Simulation summary

- monoclinic C6H14CuN2O6 (P21): r²SCAN+rVV10 Bader partial charge averaged over N sites -1.23 e, Bader partial charge averaged over H sites 0.31 e, Bader partial charge averaged over Cu sites 1.15 e, Bader partial charge averaged over C sites 0.73 e, Bader partial charge averaged over O sites -1.24 e
- orthorhombic BaZn2Si2O7 (Cmcm): DFT (r2SCAN) m_h* (∥ c) 1.5 m0, hole effective mass along b 5.7 m0, hole effective mass along [100] 6.2 m0
- monoclinic KBaBP2O8 (Cc): DFT (r2SCAN) V/N 14.4 Å³/atom
- hexagonal Sc3FeGa3Sn2 (P-62m): DFT (r2SCAN) plasma frequency ω_p 1.07 eV, root-mean-square Fermi velocity 2.75 ×10⁵ m/s, interconnect figure of merit ρλ 132 ×10⁻¹⁶ Ω m², ħω_p,min 1.05 eV, ω_p,max 1.08 eV, product of bulk resistivity and mean free path (ρ_0λ) along the optimal axis 129 ×10⁻¹⁶ Ω m²
- La2PtTe (R-3m): r²SCAN+rVV10 heat of formation -1.51 eV/atom
- orthorhombic CaAu10Al2 (Fmmm): DFT (r2SCAN) V/N 18.8 Å³/atom
- tetragonal NbPt5Cu (P4/mmm): DFT (r2SCAN) L* 82, CIELAB a* -1, b* coordinate in CIELAB colour space -5, chroma C* 5
- triclinic Ba4Sr5Ca3 (P-1): DFT (r2SCAN) smallest calcium–calcium separation d_min 4.20 Å, minimum Ba–Ca interatomic distance 4.22 Å, minimum Ba–Sr interatomic distance 4.23 Å, minimum Sr–Ca interatomic distance 4.23 Å, smallest strontium–strontium separation d_min 4.25 Å